crystal; space group; system; functional; remark; initial-state Si 2p binding-energy shift from the perfect crystal (one atom 2.6 Å from the defect's centre) [eV]; initial-state Si 2p binding-energy shift from the perfect crystal (mean over 2 atoms 2.8 Å from the defect's centre) [eV]; initial-state Si 2p binding-energy shift from the perfect crystal (one atom 3.2 Å from the defect's centre) [eV]; initial-state Si 2p binding-energy shift from the perfect crystal (one atom 3.9 Å from the defect's centre) [eV]; initial-state Si 2p binding-energy shift from the perfect crystal (mean over 2 atoms 4.0 Å from the defect's centre) [eV]; initial-state Si 2p binding-energy shift from the perfect crystal (mean over 2 atoms 4.1 Å from the defect's centre) [eV]
diamond cubic Si; Fd-3m; Bi on Si's site next to interstitial Cl, charge 0; r2SCAN meta-GGA; "such values missed their lab check; one k-point can split like atoms by about 0.3 eV; the frozen core may make Si's shifts 10 to 20% too large"; -0.14; -0.10; 0.41; 0.00; 0.06; 0.00